crystal  space group  case  theory  result
InNdSiO₅  P2₁/c  ISPIN = 1  r2SCAN  density 6.01 g/cm³
Sn₂CaSe₄F₂  P-3m1  -  r2SCAN  density 4.35 g/cm³; energy above competing phases 91 meV/atom; cohesive energy 3.88 eV/atom
Co₂KTe₂  Cmmm  -  r2SCAN  density 5.42 g/cm³; energy above competing phases 86 meV/atom; cohesive energy 3.34 eV/atom
Ba₂GeO₃  P6₃  -  r2SCAN  density 5.62 g/cm³; energy above competing phases 113 meV/atom; cohesive energy 5.16 eV/atom
Cr2VO5  P2/c  -  r2SCAN+U  density 4.88 g/cm³; energy above competing phases 16 meV/atom
Li2TaO3  Ama2  -  r2SCAN  density 7.31 g/cm³; energy above competing phases 8 meV/atom; cohesive energy 5.93 eV/atom
CrGa₂ScSe₆  Cm  -  r2SCAN+rVV10  density 5.01 g/cm³; energy above competing phases 18 meV/atom; cohesive energy 4.06 eV/atom
MnYSiO₅  C2/c  -  r2SCAN  density 4.63 g/cm³; energy above competing phases 19 meV/atom; cohesive energy 6.32 eV/atom
TaCoAs2  P63/mmc  -  r2SCAN+rVV10  density 10.57 g/cm³; cohesive energy 5.27 eV/atom; states at Fermi level 0.428 per eV per atom
BiFeO4  I41md  -  r2SCAN+U  density 7.49 g/cm³; energy above competing phases 43 meV/atom
Mg4VO5  I4/m  -  r2SCAN+U  density 3.99 g/cm³; energy above competing phases 12 meV/atom
InZrSbO6  Pnc2  -  r2SCAN+rVV10  density 6.44 g/cm³; energy above competing phases 34 meV/atom; cohesive energy 5.60 eV/atom